r2SCAN gives Fe3Co3Rh2 (Cm) a density of 9.28 g/cm³, a cohesive energy of 4.98 eV/atom and a states at Fermi level of 0.73 per eV per atom.